| Crystal | Space group | System | Method | Separation of the gallium–arsenic neighbours most extended by the load at 0% applied tensile strain [Å] | Separation of the gallium–arsenic neighbours most extended by the load at 1% applied tensile strain [Å] | Separation of the gallium–arsenic neighbours most extended by the load at 2.5% applied tensile strain [Å] | Separation of the gallium–arsenic neighbours most extended by the load at 5% applied tensile strain [Å] | Separation of the gallium–arsenic neighbours most extended by the load at 7.5% applied tensile strain [Å] | Separation of the gallium–arsenic neighbours most extended by the load at 10% applied tensile strain [Å] |
|---|---|---|---|---|---|---|---|---|---|
| gallium arsenide | F4̄3m | ordered Bi-for-As substitution (1 per 8 As sites), neutral Ga₈As₇Bi supercell, space group F4̄3m, uniaxial tension along [111], all other stress components relaxed | r2SCAN | 2.496 | 2.514 | 2.541 | 2.592 | 2.654 | 2.731 |